DFT (r2SCAN) gives a Zn atom (bonded to 5 O; 3.56 Å from the defect) at interstitial H (charge -1; as a hydroxyl; nearest metals Zn at 2.5 Å, Zn at 2.5 Å, Ga at 2.7 Å, In at 2.9 Å and Ga at 3.0 Å) in amorphous InGaZnO4 (remark: such values missed their lab check; a learned potential made the glass; it may ionize in a larger cell; metals trap two of the electrons, and in HSE06 such forms are almost never as stable as charge +1) a ⁶⁷Zn NQCC (C_Q) of -13.0 MHz and a quadrupolar asymmetry parameter η<sub>Q</sub> of 0.67.